Simulation summary

TiSiC₂ in P6₃mc, Bi atom occupying a Ti lattice site, x_Bi = 25% by PBE => cell length a 3.241 angstrom, lattice constant c 11.42 angstrom, average distance from the impurity site to the 4 nearest atoms 2.475 angstrom, relative change in volume per atom 9.706 %
TiCuAl₄ in I4/mmm, Ge atom occupying an Al lattice site, 1-in-16 replacement by PBEsol => cell length a 6.295 angstrom, lattice constant c 5.499 angstrom, average distance from the impurity site to the 6 nearest atoms 2.655 angstrom, relative change in volume per atom -0.705 %
GeSb₂Se₂Te₂ in R3m, Cd atom occupying a Sb lattice site (next to 6 Se), 1-in-8 replacement by rVV10 => cell length a 4.197 angstrom, lattice constant c 40.72 angstrom, average distance from the impurity site to the 6 nearest atoms 2.913 angstrom, relative change in volume per atom -1.254 %
PbMgSe₂ in R-3m by PBE => cell length a 4.130 angstrom, lattice constant c 20.63 angstrom, density ρ 6.366 g cm⁻³, mean NN distance 2.875 angstrom, average distance from Pb to its 6 nearest neighbors 3.087 angstrom
Mo₃CP₂ in R32, Ta atom occupying a Mo lattice site, x_Ta = 8.33% by PBEsol => cell length a 5.424 angstrom, lattice constant c 9.150 angstrom, average distance from the impurity site to the 6 nearest atoms 2.397 angstrom, relative change in volume per atom 0.830 %
VMo₄ in Fmmm by PBE => cell length a 3.136 angstrom, cell length b 4.452 angstrom, lattice constant c 21.96 angstrom, density ρ 9.418 g cm⁻³, mean NN distance 2.672 angstrom, minimum interatomic distance 2.638 angstrom
LuH₂ in I4/mmm, ε_biaxial = -2%, strain plane (001) by PBEsol => cell length a 3.439 angstrom, lattice constant c 5.038 angstrom
NiPt₃Si₄ in I4mm by PBE => cell length a 4.789 angstrom, lattice constant c 9.848 angstrom
WMoSe₂Te₂ in P-6m2, Ta atom occupying a W lattice site, 1-in-4 replacement by rev-vdW-DF2 => cell length a 3.430 angstrom, lattice constant c 13.61 angstrom, average distance from the impurity site to the 6 nearest atoms 2.778 angstrom, relative change in volume per atom 1.153 %
NaLiCr₂O₄ in P-1, Pb atom occupying a Cr lattice site, 1-in-8 replacement by PBE => cell length a 3.039 angstrom, cell length b 5.274 angstrom, lattice constant c 5.457 angstrom, average distance from the impurity site to the 6 nearest atoms 2.316 angstrom, relative change in volume per atom 7.092 %
HgZnS₂ in P3m1, Ga atom occupying a Hg lattice site, 1-in-9 replacement by PBEsol => cell length a 3.937 angstrom, lattice constant c 6.587 angstrom, relative change in volume per atom -0.427 %
CdO in F-43m, Y atom occupying a Cd lattice site, x_Y = 25% by PBEsol => cell length a 5.122 angstrom, average distance from the impurity site to the 4 nearest atoms 2.148 angstrom, relative change in volume per atom 3.309 %
Li₂IrOsO₆ in R-3 by PBE => cell length a 5.126 angstrom, lattice constant c 13.26 angstrom
ε-GaSe, Ge atom occupying a Ga lattice site (site 1 of 2), 1-in-16 replacement by PBE+D3(BJ) => cell length a 3.794 angstrom, lattice constant c 15.90 angstrom, average distance from the impurity site to the 4 nearest atoms 2.549 angstrom, relative change in volume per atom 0.728 %
CdAl₂S₄ in I4₁/amd by PBEsol => cell length a 7.253 angstrom, lattice constant c 10.25 angstrom
Co₄GeSi₃ in R3, As atom occupying a Ge lattice site, 1-in-4 replacement by PBEsol => cell length a 6.262 angstrom, lattice constant c 7.707 angstrom, average distance from the impurity site to the 13 nearest atoms 2.559 angstrom, relative change in volume per atom 0.141 %